Computed values

r2SCAN+rVV10 with HSE06 band edges predicts that CsCl-type HoHg (110) deposited on monoclinic SrNb₂O₆ (101) (remark: this method failed a lab check: a barrier's change between two metals on one substrate; 4f levels left out) has an n-SBH of 0.232 eV and a p-SBH of 4.28 eV. r2SCAN+rVV10 gives a cubic LaMg₂ (111)/orthorhombic Ta₃N₅ (001) junction (remark: this method failed a lab check: work of separation) a work of separation of 2.91 J/m2. r2SCAN+rVV10 with HSE06 band edges gives the rhombohedral Al₄C₃ (0001)/hexagonal ZnO (112̄0) interface, fit 3 a valence band discontinuity ΔEv (positive if higher in Al₄C₃) of 1.76 eV and a conduction band discontinuity ΔEc (positive if higher in Al₄C₃) of 1.38 eV. r2SCAN+rVV10 gives a cubic PtSn₂ (110)/monoclinic Sc₂Si₂O₇ (010) junction a shortest distance across the interface of 2.21 Å and an interface dipole of 0.970 eV. r2SCAN+rVV10 gives a cubic FeNi₃ (110)/rock-salt MgO (100) junction (remark: this method failed a lab check: work of separation) a work of separation of 1.02 J/m2. r2SCAN+rVV10 with HSE06 band edges predicts that 1L BiOBr supported on Ag (111) (remark: this method failed a lab check: a barrier's change between two contacts, against spectra) has an n-SBH of -0.435 eV and a p-SBH of 3.55 eV. r2SCAN+rVV10 with HSE06 band edges gives P63/mmc Nb2AlC(0001) on P63/mmc MnTe(0001) (remark: this method failed a lab check: a barrier's change between two metals on one substrate) an n-SBH of 1.09 eV and a p-SBH of -0.0233 eV. HSE06+SOC predicts that the interface of Si₀.₅₉₃₇₅Ge₀.₄₀₆₂₅ with Si, strained to Si₀.₅₉₃₇₅Ge₀.₄₀₆₂₅ (001) has a conduction band discontinuity ΔEc (positive if higher in Si) of -0.346 eV, a valence band discontinuity ΔEv (positive if higher in Si₀.₅₉₃₇₅Ge₀.₄₀₆₂₅) of 0.221 eV, a computed Eg(Si₀.₅₉₃₇₅Ge₀.₄₀₆₂₅) of 0.978 eV and a computed Eg(Si) of 0.854 eV. HSE06+SOC predicts that the interface of CdS with In₀.₂₅Al₀.₄₃₇₅Ga₀.₃₁₂₅As₀.₂₅P₀.₃₁₂₅Sb₀.₄₃₇₅, strained to CdS (110) has a valence band discontinuity ΔEv (positive if higher in CdS) of -1.61 eV, a computed Eg(CdS) of 2.11 eV and a computed Eg(In₀.₂₅Al₀.₄₃₇₅Ga₀.₃₁₂₅As₀.₂₅P₀.₃₁₂₅Sb₀.₄₃₇₅) of 1.40 eV. r2SCAN+rVV10 gives an orthorhombic PbO (100)/rhombohedral Al₂O₃ (0001) junction a work of separation of 0.914 J/m2, a shortest distance across the interface of 1.80 Å and an interface dipole of -1.38 eV. r²SCAN gives a Pt₂Si contact to SiGe (110) an interface energy per unit area of 0.473 J/m2. r2SCAN+rVV10 with HSE06 band edges gives the tetragonal CuGaS₂ (110)/monoclinic Cu₂SiS₃ (010) interface a valence band discontinuity ΔEv (positive if higher in CuGaS₂) of -0.394 eV and a conduction band discontinuity ΔEc (positive if higher in CuGaS₂) of -0.717 eV.